Calculated properties

Calculations on an orthorhombic (Pca2_1) Hf0.5Zr0.5O2(111) ferroelectric capacitor with Ru(0001) electrodes at zero bias (6 cation planes thick, ordered alloy, hcp Ru strained to fit the film, abrupt single-domain model, polarization counted from cubic fluorite, with 1/2 O removed and 1/2 N added for each outermost cation at its top interface, polarized toward the top interface, at the interface that the polarization points away from) with r²SCAN+rVV10 (remark: not checked against measurements) yield a number of contacts per unit area between film O and electrode Ru atoms of 11.0 per nm², a smallest interatomic separation between film-side O and electrode-side Ru of 1.98 Å, a mean contact distance d(O_film–Ru_electrode) of 2.19 Å, a number of contacts per unit area between film Zr and electrode Ru atoms of 17.7 per nm², a smallest interatomic separation between film-side Zr and electrode-side Ru of 2.95 Å and a mean contact distance d(Zr_film–Ru_electrode) of 3.43 Å.